LiGdF4 (I41/a): calculated and measured properties

Bulk modulus: calculated: r2SCAN+D4 85.4 GPa; DFT-PBE 74.4 GPa; revPBE+D3 75.8 GPa; DFT-r2SCAN 83.7 GPa; HSE06+D3 86.9 GPa; DFT-PBEsol 80.6 GPa; DFT (LDA) 93 GPa; vdW-DF3-opt2 81.3 GPa; rev-vdW-DF2 79 GPa; PBE0 80.7 GPa; DFT-HSE06 81.1 GPa; optB86b-vdW 80.4 GPa; optB88-vdW 81 GPa; B3LYP 78.9 GPa | experiment: 76 GPa (Birch-Murnaghan fit)